Simulation summary

Crystal & Space group & System & Method & Remark & Result \\
\hline
amorphous GaZnO_x (Ga/Zn = 1/1) & - & O atom (neighbours Ga at 1.85 Å (which has 4 O), Ga at 1.96 Å (5 O), Zn at 2.01 Å (4 O), Ga at 2.18 Å (5 O)), defect-free, melt-quenched sample 5 & HSE06 ΔSCF on r²SCAN geometries & not checked against measurements; a learned potential made the glass & O 1s core-level binding energy shift relative to the O average in the defect-free film 0.26 eV \\
rutile GeO2 & P42/mnm & Hg on Ge's site, charge -2, atom: O with 2 Ge at 1.79 to 1.80 Å and 1 Hg at 2.19 Å, 2.2 Å from the defect & r²SCAN ΔSCF & such values missed their lab check & O 1s core-electron binding energy shift (ΔCEBE) relative to the pristine lattice -1.80 eV; O 1s BE shift due to initial-state effects, relative to the perfect lattice -1.82 eV; core-hole screening component of the oxygen 1s XPS chemical shift vs. the defect-free crystal 0.02 eV \\
Al₂O₃ layer on the (0001) surface of GaN & - & O atom (bonded to 2 Al at 1.85 to 1.90 Å and 1 Ga at 1.92 Å; 4.5 Å from the defect's centre; 0.8 Å into the amorphous Al2O3 from the interface at the Ga face (0001) of GaN) at an N vacancy (charge +1; 1.5 Å into the GaN from the interface at the Ga face (0001) of GaN) in a stack & PBEsol ΔSCF on HSE06 geometries & atoms' shifts narrowly missed their lab check; one small model of the interface; the glass has partly ordered; includes a wider rearrangement of the stack; atoms move off their sites & O 1s binding energy shift relative to the average inside the defect-free amorphous Al₂O₃ -0.87 eV; initial-state O 1s CLS vs. the mean line of the defect-free a-Al₂O₃ interior -0.12 eV; O 1s final-state shift, referenced to the mean peak position in the interior of the pristine amorphous Al₂O₃ -0.75 eV \\
clean GaAs(110) slab & - & O atom (bonded to H and C, and to Ga of the surface) of intact adsorbed iPrOH, adsorbate coverage of 0.74 per nm² & r²SCAN ΔSCF on r²SCAN+rVV10 geometries & not checked against measurements & O 1s CLS relative to the O bonded to H and C in gas-phase isopropanol (iPrOH) -0.26 eV; initial-state part of the O 1s shift (relative to O bonded to H and C in gaseous iPrOH) 2.35 eV; final-state (screening) part of the O 1s shift (relative to O bonded to H and C in gaseous iPrOH) -2.61 eV \\
Al₂O₃ on In₀.₅Ga₀.₅As(001) with As termination & - & O atom (bonded to 3 Al at 1.76 to 1.87 Å; 3.2 Å from the defect's centre; 5.0 Å into the amorphous Al2O3 from the interface) at an O vacancy (charge 0; 2.8 Å into the amorphous Al2O3 from the interface) in a stack & HSE06 ΔSCF & atoms' shifts narrowly missed their lab check; one small model of the interface; the alloy is an ordered stand-in; not converged with the cell's size & E_B(O 1s, with defect) − E_B(O 1s, same atom without defect) -0.66 eV \\
amorphous InGaO_x (In/Ga = 2/1) & - & O atom (of a hydroxyl; neighbours In at 2.17 Å (which has 6 O), In at 2.20 Å (6 O), In at 2.27 Å (6 O); H at 0.974 Å; 0.97 Å from the defect) at an O vacancy holding two H (charge +2; as one H on metal and a hydroxyl; the missing O was bonded to 1 In and 2 Ga; nearest metals Ga at 2.0 Å, Ga at 2.1 Å, In at 2.4 Å, In at 3.0 Å and Ga at 3.7 Å) & HSE06 ΔSCF on r²SCAN geometries & a learned potential made the glass; without the cell's charged background, about 0.2 eV higher per unit of positive charge & O 1s core-level binding energy shift relative to the O average in the defect-free film 2.29 eV \\
(001)-oriented anatase TiO₂ after surface hydroxylation (4.7 × 10¹⁴ terminal OH groups/cm²) & - & O atom (bonded to C, and to Ti of the surface; accepting an H bond from O) of intact adsorbed acetylacetone (enol), adsorbate coverage of 0.78 per nm² & HSE06 ΔSCF on r²SCAN+rVV10 geometries & not checked against measurements; the real surface's full reconstruction is left out & O 1s XPS chemical shift from O bound to C in gas-phase acetylacetone (Hacac) 0.42 eV \\
hydroxyl-covered hexagonal La₂O₃(0001) bearing 10.0 OH groups per square nanometer & - & surface O atom (bonded to 3 La, and to Al of the adsorbate; 0.3 Å below the adsorbate-free surface's top heavy atom) beside the adsorbed product of the step O-AlCl2* + H2O → O-AlCl(OH)* + HCl (earlier: AlCl3 monomer binds at O-H and loses Cl as HCl), adsorbate coverage of 0.83 per nm² & PBEsol ΔSCF on r²SCAN+rVV10 geometries & its lab check passed, but had no case like this; one of several forms of this termination; the surface is metastable, as it has a lower form; the substrate's O line converged slowly; the product may have lower forms; a little less sure, as it converged slowly & binding energy offset of the oxygen 1s photoemission peak from the substrate's own peak 0.66 eV \\
amorphous Al2O3 on β-Ga2O3(-201) & - & O atom (bonded to 3 Al at 1.75 to 1.99 Å; 2.7 Å from the defect's centre; 1.3 Å into the amorphous Al2O3 from the interface) at an O vacancy with added H (charge +1; 0.9 Å into the amorphous Al2O3 from the interface) in a stack & PBEsol ΔSCF on HSE06 geometries & atoms' shifts narrowly missed their lab check; one small model of the interface; the glass has partly ordered; includes this model's interface dipole & total O 1s core-level shift referenced to the mean line of defect-free β-Ga₂O₃ 0.57 eV; initial-state part of the O 1s shift (relative to the mean line inside the β-Ga2O3 without the defect) -0.24 eV; final-state (screening) part of the O 1s shift (relative to the mean line inside the β-Ga2O3 without the defect) 0.81 eV \\
fluorinated monoclinic HfO2(001), with 7.6 bridging F per nm² & - & O atom (bonded to H and O, and to Hf of the surface; donating an H bond to F, donating an H bond to O; one of 2 alike) of intact adsorbed H2O2, coverage 0.95 per nm² & PBEsol ΔSCF on r²SCAN+rVV10 geometries & not checked against measurements; one of several forms of this termination; the surface is metastable, as it has a lower form; less sure, as electrons probably drifted into a level that the hole pulls down & O 1s CLS vs. gaseous H₂O₂ (O site bonded to H and O) -0.69 eV \\
amorphous oxide with a metal composition of In:Ga:Zn = 5:1:6 & - & O atom (neighbours Ga at 1.85 Å (which has 4 O), Zn at 1.97 Å (4 O), Zn at 2.10 Å (4 O), In at 2.24 Å (6 O); 3.59 Å from the defect) at an O vacancy (charge 0; the missing O was bonded to 2 In and 2 Zn; nearest metals In at 1.8 Å, In at 1.9 Å, Zn at 2.0 Å, Zn at 2.6 Å and Ga at 3.7 Å) & r²SCAN ΔSCF & not checked against measurements; a learned potential made the glass & O 1s core-level binding energy shift relative to the O average in the defect-free film 0.73 eV \\
amorphous HfO₂ on an amorphous SiO₂ substrate & - & O atom (bonded to 2 Si at 1.67 to 1.68 Å and 1 Hf at 2.38 Å; 2.6 Å from the defect's centre; 1.5 Å into the amorphous SiO2 from the interface) at interstitial H (charge -1; 1.8 Å into the amorphous SiO2 from the interface) in a stack & PBEsol ΔSCF on HSE06 geometries & atoms' shifts narrowly missed their lab check; one small model of the interface & E_B(O 1s, with defect) − E_B(O 1s, same atom without defect) -0.53 eV; initial-state O 1s binding energy shift relative to the same atom in the defect-free structure -0.66 eV; final-state relaxation contribution to the O 1s BE shift vs. the same atom with no defect 0.13 eV \\
clean wz-ZnO(101̄0) surface & - & O atom (in ClMoO2; bonded to Mo) of reacted MoO2Cl2 (split into ClMoO2 (on O and Zn) and Cl (on Zn)), adsorbate coverage of 0.75 per nm² & PBEsol ΔSCF on r²SCAN+rVV10 geometries & not checked against measurements; other products may be lower & O 1s binding energy shift relative to O bonded to Mo in gas-phase MoO₂Cl₂ -2.58 eV \\
amorphous In-Ga-Zn oxide (In:Ga:Zn = 2:1:3) & - & O atom (neighbours Zn at 1.92 Å (which has 4 O), Ga at 2.07 Å (5 O), Zn at 2.24 Å (5 O), In at 2.30 Å (5 O), In at 2.34 Å (5 O); 2.88 Å from the defect) at an O vacancy (charge +2; the missing O was bonded to 3 In and 1 Zn; nearest metals In at 2.3 Å, In at 2.3 Å, In at 2.4 Å, Zn at 2.8 Å and Zn at 3.3 Å) & r²SCAN ΔSCF & not checked against measurements; a learned potential made the glass; without the cell's charged background, about 0.2 eV higher per unit of positive charge & O 1s core-level binding energy shift relative to the O average in the defect-free film 0.19 eV \\
amorphous In-Ga-Zn oxide (In:Ga:Zn = 1:4:1) & - & O atom (neighbours Ga at 1.87 Å (which has 4 O), Zn at 1.93 Å (4 O), In at 2.23 Å (6 O); 1.43 Å from the defect) at an O vacancy (charge +2; the missing O was bonded to 2 Ga and 1 Zn; nearest metals Zn at 2.0 Å, Ga at 2.3 Å, Ga at 2.6 Å, In at 3.0 Å and Ga at 3.7 Å) & HSE06 ΔSCF on r²SCAN geometries & not checked against measurements; a learned potential made the glass; includes a lasting rearrangement of the glass; without the cell's charged background, about 0.2 eV higher per unit of positive charge & O 1s core-level binding energy shift relative to the O average in the defect-free film -0.23 eV \\
amorphous oxide with a metal composition of In:Ga:Zn = 1:2:1 & - & O atom (neighbours Ga at 1.80 Å (which has 4 O), Zn at 1.96 Å (4 O), In at 2.13 Å (5 O); 3.04 Å from the defect) at interstitial H (charge -1; as H on metal; nearest metals In at 1.7 Å, Ga at 2.5 Å, Ga at 3.1 Å, Ga at 3.1 Å and In at 3.2 Å) & HSE06 ΔSCF on r²SCAN geometries & not checked against measurements; a learned potential made the glass; usually not the lowest form at this charge; without the cell's charged background, about 0.2 eV higher per unit of positive charge & O 1s core-level binding energy shift relative to the O average in the defect-free film -0.37 eV \\
amorphous HfO₂ on an amorphous In₃GaZn₂O₈ substrate & - & O atom (bonded to 1 O at 1.46 Å and 2 Hf at 2.19 to 2.32 Å; 2.7 Å from the defect's centre; 3.9 Å into the amorphous HfO2 from the interface) at interstitial O (charge 0; 2.8 Å into the amorphous HfO2 from the interface) in a stack & HSE06 ΔSCF & atoms' shifts narrowly missed their lab check; one small model of the interface; includes a wider rearrangement of the stack; atoms move off their sites & E_B(O 1s, with defect) − E_B(O 1s, same atom without defect) 2.16 eV \\
monoclinic ZrO2 & P21/c & Cl on O's site next to Sr on Zr's site, charge +3, on the O site with 3 Zr at 2.05 to 2.16 Å, atom: O with 1 Cl at 1.71 Å, 2 Zr at 2.17 to 2.39 Å and 1 Sr at 2.36 Å, 1.7 Å from the defect & HSE06 ΔSCF on r²SCAN geometries & such values missed their lab check & O 1s BE shift referenced to the same crystallographic site in the pristine host 2.54 eV; O 1s core-level shift with respect to the site-averaged pristine bulk value 2.29 eV \\
amorphous In-Zn oxide (In:Zn = 1:3) & - & O atom (neighbours Zn at 1.90 Å (which has 4 O), Zn at 1.91 Å (4 O), Zn at 1.96 Å (4 O), In at 2.17 Å (6 O)), defect-free, quenched sample 5 & HSE06 ΔSCF on r²SCAN geometries & not checked against measurements; a learned potential made the glass & O 1s core-level binding energy shift relative to the O average in the defect-free film 0.52 eV \\
amorphous Ga2O3 & - & O atom (of a hydroxyl; neighbours Ga at 1.82 Å (which has 4 O), Ga at 2.04 Å (4 O); H at 0.979 Å; 0.98 Å from the defect) at interstitial H (charge -1; as a hydroxyl; nearest metals Ga at 2.4 Å, Ga at 2.6 Å, Ga at 3.0 Å, Ga at 3.4 Å and Ga at 3.4 Å) & r²SCAN ΔSCF & a learned potential made the glass; metals trap two of the electrons; includes a lasting rearrangement of the glass; without the cell's charged background, about 0.2 eV higher per unit of positive charge & O 1s core-level binding energy shift relative to the O average in the defect-free film 1.00 eV \\
a-InGaZnO₄ & - & hydroxyl's O at interstitial H (charge -1; with two electrons trapped on metals) & r²SCAN ΔSCF & a learned potential made the glass; without the cell's charged background, about 0.2 eV higher per unit of positive charge; some sites may ionize in a larger cell; some sites aren't minima in HSE06; most sites include a lasting rearrangement of the glass; most sites are probably less stable than at charge +1 & mean O 1s binding energy of 64 sites minus that of all O atoms in the defect-free film 1.10 eV; O 1s BE shift vs. the defect-free film's O mean (lowest of 64 sites) 0.00 eV; E_b(O 1s, highest of 64 sites) − E_b(O 1s, defect-free film mean) 2.18 eV; site-averaged O 1s CLS in 2-fold gallium coordination (5 sites, site BE minus mean O BE in the defect-free film) 1.43 eV \\
amorphous SiO₂ on an amorphous InGaZnO₄ substrate & - & O atom (bonded to 1 Si at 1.63 Å and 2 In at 2.19 to 2.44 Å; 3.4 Å from the defect's centre; 1.8 Å into the amorphous InGaZnO4 from the interface) at an O vacancy with added N (charge -1; 1.3 Å into the amorphous InGaZnO4 from the interface) in a stack & r²SCAN ΔSCF on HSE06 geometries & atoms' shifts narrowly missed their lab check; one small model of the interface & E_B(O 1s, with defect) − E_B(O 1s, same atom without defect) -0.55 eV \\
amorphous In-Zn oxide (In:Zn = 5:1) & - & O atom (neighbours In at 2.12 Å (which has 5 O), In at 2.13 Å (5 O), Zn at 2.21 Å (5 O), In at 2.36 Å (6 O); 2.03 Å from the defect) at an O vacancy holding one H (charge +1; as H on metal; the missing O was bonded to 4 In; nearest metals In at 2.0 Å, In at 2.3 Å, In at 2.5 Å, In at 2.9 Å and Zn at 3.4 Å) & HSE06 ΔSCF on r²SCAN geometries & not checked against measurements; a learned potential made the glass; without the cell's charged background, about 0.2 eV higher per unit of positive charge & O 1s core-level binding energy shift relative to the O average in the defect-free film -0.14 eV \\
amorphous InGaO_x (In/Ga = 1/2) & - & O atom (neighbours Ga at 1.86 Å (which has 4 O), In at 2.09 Å (5 O), Ga at 2.12 Å (5 O), In at 2.26 Å (6 O)), defect-free, melt-quenched sample 4 & HSE06 ΔSCF on r²SCAN geometries & not checked against measurements; a learned potential made the glass & O 1s core-level binding energy shift relative to the O average in the defect-free film -0.16 eV \\
amorphous InGaO_x (In/Ga = 1/5) & - & O atom (of a hydroxyl; neighbours Ga at 1.96 Å (which has 5 O), Ga at 2.20 Å (6 O), In at 2.34 Å (4 O); H at 0.970 Å; 0.97 Å from the defect) at interstitial H (charge -1; as a hydroxyl; nearest metals Ga at 2.3 Å, Ga at 2.7 Å, Ga at 2.7 Å, Ga at 2.7 Å and In at 2.8 Å) & HSE06 ΔSCF on r²SCAN geometries & a learned potential made the glass; metals trap two of the electrons, and in HSE06 such forms are almost never as stable as charge +1; includes a lasting rearrangement of the glass; without the cell's charged background, about 0.2 eV higher per unit of positive charge & O 1s core-level binding energy shift relative to the O average in the defect-free film 1.00 eV \\
SiO2 on Si(110) & - & O atom (bonded to 2 Si at 1.61 to 1.65 Å with an angle of 153°; 3.2 Å from the defect's centre; 0.4 Å into the amorphous SiO2 from the interface) at interstitial O (charge 0; 0.3 Å into the Si from the interface) in a stack & PBEsol ΔSCF on HSE06 geometries & atoms' shifts narrowly missed their lab check; one small model of the interface & E_B(O 1s, with defect) − E_B(O 1s, same atom without defect) -0.01 eV; initial-state O 1s binding energy shift relative to the same atom in the defect-free structure -0.02 eV; final-state relaxation contribution to the O 1s BE shift vs. the same atom with no defect 0.01 eV \\
HfO₂ on SiO₂/Si(001) & - & O atom (bonded to 3 Hf at 1.98 to 2.16 Å; 1.6 Å from the defect's centre; 0.9 Å into the amorphous HfO2 from the SiO2/HfO2 interface nearest the channel's upper face) at an O vacancy (charge 0; 1.6 Å into the amorphous HfO2 from the SiO2/HfO2 interface nearest the channel's upper face) in a stack & HSE06 ΔSCF & atoms' shifts narrowly missed their lab check; one small model of the interface; atoms move off their sites; the defect has rebonded away from its first site & E_B(O 1s, with defect) − E_B(O 1s, same atom without defect) -0.73 eV \\
amorphous In-Ga-Zn oxide (In:Ga:Zn = 4:1:1) & - & O atom (neighbours Ga at 1.93 Å (which has 4 O), Ga at 2.08 Å (4 O), In at 2.13 Å (6 O), In at 2.21 Å (6 O); 2.58 Å from the defect) at interstitial H (charge -1; as H on metal; nearest metals Ga at 1.6 Å, In at 2.8 Å, In at 3.1 Å, In at 3.3 Å and Ga at 3.3 Å) & r²SCAN ΔSCF & not checked against measurements; a learned potential made the glass; usually not the lowest form at this charge; without the cell's charged background, about 0.2 eV higher per unit of positive charge & O 1s core-level binding energy shift relative to the O average in the defect-free film -0.10 eV \\